Calculated properties

We ran rev-vdW-DF2 on WCl4 adsorbed on Si-terminated tetragonal WSi2(112) precovered with 14.5 Si per nm² (1.24 nm² cell) (remark: this method missed its lab check on clean surfaces; the surface itself rearranges; an adsorbed state may be short-lived; the search may have missed a lower arrangement of the layer) and found that its adsorption energy, with more negative values meaning stronger binding is -2.99 eV.
We ran RPBE//rev-vdW-DF2 on chd adsorbed on Ru(0001) precovered with 1.9 (EtCp) per nm² (1.59 nm² cell, chd: 1,3-cyclohexadiene) (remark: the same calculation in rev-vdW-DF2 missed its lab check on clean surfaces) and found that its adsorption energy, with more negative values meaning stronger binding is -0.14 eV.
When Si<sub>2</sub>H<sub>6</sub> adsorbate on a clean AlN(10-10) substrate (coverage 1.08 per nm², intact) is calculated with rev-vdW-DF2//r2SCAN+rVV10 (remark: not checked against measurements; at best metastable, as a reacted form is lower in r2SCAN+rVV10), the E<sub>ad</sub> (negative values indicate attraction to the surface) is -0.78 eV.
When SiMe3Cl adsorbed on bare rutile SnO2(110) (coverage 0.78 per nm², intact) is calculated with RPBE-D3//r2SCAN+rVV10 (remark: not checked against measurements; depends on the slab's thickness; at best metastable, as a reacted form is lower in r2SCAN+rVV10), the E<sub>ad</sub> (negative values indicate attraction to the surface) is -0.92 eV.